Simulation summary

- 4H-silicon carbide, substitutional As on the Si site paired with substitutional P on the Si site, charge-state-specific ground-state geometry: DD-r²SCAN (remark: the pair may not be bound; not checked against measurements) relaxation volume ΔV_rel of the +2 charge state, Fermi energy at the valence band edge -0.5 Å^3, V_rel (q = +2, EF = CBM) 0.5 Å^3, slope of defect formation energy vs. (001) biaxial tensile strain, charge state +2, Fermi level at VBM -52 meV/%, strain derivative of the defect formation energy for uniaxial stress along [100] (tensile strain positive), charge state +2, EF at the VBM, minimum over defect orientations -22 meV/%, max. dE_f/dε over orientations (uniaxial stress ∥ [100], tensile ε > 0, q = +2, EF = E_VBM) -19 meV/%